{"compound": "Ba2FeMoO6", "space_group": "Immm, no. 71", "method": "r²SCAN+U", "number of electrons in occupied 5p states per Ba atom": 5.9, "occupied Ba 5p band center relative to the valence band maximum [eV]": -12.06, "number of electrons in occupied 3d states per Fe atom": 6.1, "occupied Fe 3d band center relative to the valence band maximum [eV]": -3.88, "number of electrons in occupied 4d states per Mo atom": 3.3, "occupied Mo 4d band center relative to the valence band maximum [eV]": -5.64}
{"compound": "RbKHgZnAs2", "space_group": "P3m1, no. 156", "method": "r²SCAN+rVV10", "number of electrons in occupied 3d states per Zn atom": 10, "band center ε_3d − E_F of occupied Zn states [eV]": -7.61, "number of electrons in occupied 4s states per As atom": 1.8, "band center ε_4s − E_F of occupied As states [eV]": -10.83, "number of electrons in occupied 4p states per As atom": 4.6, "band center ε_4p − E_F of occupied As states [eV]": -2.43}